First-principles data

When Pt3Te2 [R32] is calculated with r²SCAN, the incompressibility is 118 GPa.
When monoclinic ZrTh2O6 [C2/c] is calculated with r²SCAN, the incompressibility is 148 GPa.
We ran r²SCAN on trigonal lanthanum borogermanate (LaGeBO5) [P3_1] and found that its incompressibility is 143 GPa.
When BaB2O4 [R-3c] is calculated with r²SCAN, the incompressibility is 46 GPa. Experimentally, BaB2O4 (phase not stated) has a bulk modulus of 60.6 GPa.
We ran r²SCAN on tetragonal GaCu2O4 [I4_1/amd] and found that its incompressibility is 197 GPa.
We ran r2SCAN+rVV10 on hexagonal ThSbF [P-6m2] and found that its incompressibility is 103 GPa.
When monoclinic BeCa2GeSiO7 [P2_1] is calculated with r2SCAN+rVV10, the incompressibility is 114 GPa.
When orthorhombic SnAu4Co4Mn5 [Cmmm] is calculated with r²SCAN, the incompressibility is 146 GPa.
When RbSnGeSiP3 [C2/m] is calculated with r2SCAN+rVV10, the incompressibility is 24 GPa.
We ran r²SCAN on trigonal Pb2GeO6 [P321] and found that its incompressibility is 161 GPa.
We ran r2SCAN+rVV10 on orthorhombic CsAsS6 [Pmn2_1] and found that its incompressibility is 12 GPa.
When BaZr4N6 [P21/m] is calculated with r²SCAN, the incompressibility is 137 GPa.
We ran r2SCAN+rVV10 on monoclinic Al12Zn6CrMoW4 [Pm] and found that its incompressibility is 162 GPa.
When orthorhombic lithium manganese phosphate (LiMnPO4) [Cmcm] is calculated with r2SCAN+U, the incompressibility is 112 GPa.
We ran r²SCAN on triclinic Nb2Li6O7 [P-1] and found that its incompressibility is 103 GPa.
When tetragonal In4KAs3Se2 [P-4m2] is calculated with r2SCAN+rVV10, the incompressibility is 43 GPa.
When tetragonal Al5IrOs3Si [P4mm] is calculated with GGA-PBEsol, the incompressibility is 224 GPa.
We ran r²SCAN on YHf2Zr10C8O8 [C2/m] and found that its incompressibility is 138 GPa.
We ran r²SCAN on monoclinic MgSi16O32 [P2/m] and found that its incompressibility is 20 GPa.
We ran r²SCAN on triclinic Sc2YGe6SbTe12 [P-1] and found that its incompressibility is 29 GPa.
We ran r²SCAN on Cr5B4 [P42/mmc] and found that its incompressibility is 235 GPa.
We ran r²SCAN on HfZrGe [P4/mbm] and found that its incompressibility is 134 GPa.
When IrSb2 [P21/c] is calculated with r2SCAN+rVV10, the incompressibility is 134 GPa.
We ran r²SCAN on orthorhombic silver metagermanate (Ag2GeO3) [P2_12_12_1] and found that its incompressibility is 89 GPa.
We ran r²SCAN on trigonal CaLi4O [P3m1] and found that its incompressibility is 20 GPa.
We ran r²SCAN on orthorhombic HfCuKSe3 [Pnma] and found that its incompressibility is 36 GPa.
We ran r2SCAN+rVV10 on tetragonal CdMg3Sc4Sb4Te4 [P4/mmm] and found that its incompressibility is 62 GPa.
We ran r2SCAN+rVV10 on monoclinic Sn2Ru8Fe2Ti5Si3 [C2/m] and found that its incompressibility is 248 GPa.
We ran r2SCAN+rVV10 on monoclinic beryllium diphosphide (BeP2) [C2/c] and found that its incompressibility is 97 GPa.
We ran r²SCAN on rhombohedral Zr2Pa3N5 [R-3m] and found that its incompressibility is 236 GPa.
We ran r²SCAN on tetragonal V3Rb2O8 [P4bm] and found that its incompressibility is 42 GPa.
When trigonal Hg6SiAs2Te2F6 [P3m1] is calculated with r2SCAN+rVV10, the incompressibility is 21 GPa.